crystal; system; method; remark; shortest bond length Cl-W (to the surface) [Å]; longest bond length Cl-W (to the surface) [Å]; height above the adsorbate-free surface's top heavy atom [Å]
bare W(110); Cl atom (bonded to 3 W of the surface) of reacted SiHCl3 (split into Cl2HSi (on W) and Cl (on W)), coverage 0.88 per nm²; r2SCAN+rVV10; other products may be lower; 2.48; 2.59; 1.9